V_O near the interfaces of a HfO₂/SiO₂ bilayer on Si(001), 1.7 Å on the a-SiO₂ side of interface 3, the second one between SiO₂ and HfO₂, site bonded to 2 Si atoms by HSE (remark: one site in one model; shallow levels aren't counted) → thermodynamically stable charge state with the Fermi level at the Si valence band maximum 2 e, charge state of lowest formation energy at the Si conduction band minimum 0.00 e
gas-phase formation of ZrClI₃ and HCl from ZrCl₂I₂ and HI by protonolysis by PBE0-D3(BJ)//ωB97X-D3(BJ) (remark: the same calculation in ωB97M-V missed its lab check on transition metals' reaction enthalpies) → heat of reaction ΔH at 298 K 9.5 kJ mol⁻¹
AlCl₂I adsorbate on D0₂₃-type ZrAl₃(110), Al termination by detailed balance with unit sticking on r2SCAN+rVV10//rev-vdW-DF2 (remark: the same calculation in rev-vdW-DF2 missed its lab check on binding energies) → log10(k_des/s⁻¹) at 200 °C -8.2, log10(k_des/s⁻¹) at 300 °C -3.8, log10(k_des/s⁻¹) at 400 °C -0.8
layered hexagonal GaN alloyed with Lu (33.3% of the cation sublattice), flat layers imposed, on a wurtzite-phase (0001) template at 0% epitaxial strain, single quasirandom Ga₃₂Lu₁₆N₄₈ supercell by r2SCAN+rVV10 → crystal volume per cation-sublattice site 24.47 Å^3, c/a ratio 1.493, average in-plane normal stress, (σ1 + σ2)/2, tension positive -16.8 GPa
ZrSiO4 (I41/amd), N on O's site next to P on Si's site, charge -1, spin 1/2, about C1 symmetry, nucleus: Zr with 8 O at 2.20 to 2.32 Å, with the most spin by DD-PBE0 on HSE06 geometries (remark: this charge is never the stable one) → net unpaired spin inside the atomic Voronoi polyhedron 0.725 electrons
gaseous BCl3(OH2), name: aquatrichloroboron by binary-encounter-Bethe (BEB) theory on G0W0 levels//ωB97X-D3(BJ) (remark: not checked against measurements) → total electron impact ionisation cross-section at 100 eV 14.1 Å², total electron impact ionisation cross-section at 200 eV 11.0 Å², total electron impact ionisation cross-section at 500 eV 6.36 Å², total electron impact ionisation cross-section at 1000 eV 3.83 Å²
cubic lanthana, point defect Fᵢ by DD-RSH-CAM (remark: the guest may have taken a host atom's site) → minimum F–La interatomic distance in charge state +1 2.50 angstrom
a (001) superlattice of perovskite BaTiO3 and BaZrO3, 2 and 2 cation planes in turn, stress-free, space group Pnc2, pseudocubic axes a ≤ b by GGA-PBEsol (remark: the same calculation in r2SCAN+rVV10 missed its lab check; the cell is polar, so this may be a frozen ferroelectric's response) → frequency of the a-polarised soft phonon 124 cm-1, frequency of the b-polarised soft phonon 124 cm-1, soft-mode wavenumber along c 136 cm-1, relative contribution of the soft mode to the lattice dielectric constant along a 0.15, fractional soft-mode contribution to ε_ion along b 0.15, soft-mode fraction of the ionic dielectric constant along c 0.31